{"compound": "PtIn2Te5", "space_group": "No. 160", "method": "r²SCAN+rVV10", "magnetic moment per atom [μB per atom]": 0.00}
{"compound": "MgNiMnO4", "space_group": "No. 65", "method": "r²SCAN+U", "magnetic moment per atom [μB per atom]": 0.00}
{"compound": "PrCd3O5", "space_group": "No. 63", "method": "r²SCAN", "remark": "4f moments left out; the magnetic order is undecided", "magnetic moment per atom [μB per atom]": 0.11}
{"compound": "NiPd2O3", "space_group": "No. 66", "method": "r²SCAN+U", "magnetic moment per atom [μB per atom]": 0.00}
{"compound": "Zn2Sb2S5", "space_group": "No. 36", "method": "r²SCAN+rVV10", "magnetic moment per atom [μB per atom]": 0.00}
{"compound": "CuBi", "space_group": "No. 14", "method": "LDA", "magnetic moment per atom [μB per atom]": 0.00}
{"compound": "AuWSe3", "space_group": "No. 11", "method": "r²SCAN+rVV10", "magnetic moment per atom [μB per atom]": 0.00}
{"compound": "Ca2NiAg", "space_group": "No. 12", "method": "r²SCAN", "magnetic moment per atom [μB per atom]": 0.00}
{"compound": "CaLaScHfO6", "space_group": "No. 4", "method": "r²SCAN", "magnetic moment per atom [μB per atom]": 0.00}
{"compound": "Cs2NiFeO4", "space_group": "P2221", "method": "r²SCAN+U", "magnetic moment per atom [μB per atom]": 0.00}
{"compound": "BaY2S4", "space_group": "No. 115", "method": "r²SCAN+rVV10", "magnetic moment per atom [μB per atom]": 0.00}
{"compound": "Fr2NiFeO4", "space_group": "No. 148", "method": "r²SCAN+U", "magnetic moment per atom [μB per atom]": 0.00}